First-principles data

Cl4O2Tl2U (C2/m)
functional: r²SCAN+rVV10
minimum U–O interatomic distance: 1.78 Å
minimum U–Cl interatomic distance: 2.67 Å
minimum Tl–O interatomic distance: 3.05 Å

B5Ca4H5O20Si3 (P1)
functional: DFT-r2SCAN
number of electrons in occupied 2p states per O atom: 5.1
oxygen 2p band centre (filled states only, valence band top at zero): -3.06 eV

YNiRhGe2 (I-4m2)
functional: DFT-r2SCAN
formation energy per atom: -0.79 eV atom⁻¹

Ge2LaMgSc (I-4m2)
functional: DFT-r2SCAN
La-5d N(E_F) per eV per La atom: 0.48
La-4f N(E_F) per eV per La atom: 0.051
Sc-3d N(E_F) per eV per Sc atom: 0.49
Ge-4s N(E_F) per eV per Ge atom: 0.011
Ge-4p N(E_F) per eV per Ge atom: 0.12